| Compound | Symmetry | Theory | Real part of the dielectric function at 633 nm | Imaginary dielectric function ε$_2$(633 nm) |
|---|---|---|---|---|
| Pd6AuBi | Fm-3m | DFT (r2SCAN) | -8.4 | 21 |